| compound | space group | theory | first-step O<sub>2</sub> uptake by mass [%] |
|---|---|---|---|
| Ag<sub>3</sub>AsSe<sub>4</sub> | Pmn2<sub>1</sub> | r2SCAN meta-GGA | 1.1 |